Simulation summary

Crystal	Symmetry	Case	Theory	Remark	Specific surface energy [J/m²]
rhombohedral ScZnAlO$_{4}$	R3m, #160	(11$\bar{2}$0) slab, slab thickness = 8.0 Å	DFT-r2SCAN	doubtful: it includes the strain energy of another functional's geometry	1.3
orthorhombic Ga$_{3}$Al$_{2}$Sb$_{5}$	Imm2, #44	(100) slab, slab thickness = 8.7 Å	PET-OMAD-S (machine-learned potential)	-	0.6
orthorhombic CaMgSi	Pnma, #62	(010) slab, slab thickness = 4.4 Å	revPBE+D3(BJ)	doubtful: it includes the strain energy of another functional's geometry	1.3
orthorhombic HfVB$_{2}$	Pmn2$_{1}$, #31	(110) slab, slab thickness = 8.2 Å	PET-OMat-S (machine-learned potential)	-	3.0